Relaxed structures from a DFT study of the gas-phase protolysis Ta(OH)3F2 + H2O → Ta(OH)4F + HF

They can include metastable forms and fragments. Learned potentials proposed many of the starting structures.

A free molecule (1 F, 4 H, 4 O and 1 Ta atoms, singlet), relaxed in ωB97X-D3(BJ):
10
pbc="F F F"
Ta -0.015 0.062 0.01
F 0.426 -1.81 -0.262
O -1.682 -0.566 0.706
H -1.855 -1.514 0.74
O 1.52 0.124 1.151
H 2.045 -0.673 1.284
O -0.439 1.862 0.267
H -0.656 2.783 0.392
O 0.208 0.251 -1.881
H 0.448 -0.52 -2.408

The reactants' complex (2 F, 5 H, 4 O and 1 Ta atoms, singlet), relaxed in ωB97X-D3(BJ):
12
pbc="F F F"
Ta -0.09 -0.008 -0.452
F 1.265 -1.349 -0.704
F 1.308 1.307 -0.649
O -1.228 1.418 0.127
H -1.063 2.36 0.202
O -1.133 -1.269 0.559
H -1.891 -1.019 1.096
O -0.746 -0.174 -2.216
H -0.482 -0.832 -2.865
O 1.025 0.053 1.6
H 1.918 0.373 1.399
H 1.117 -0.861 1.904
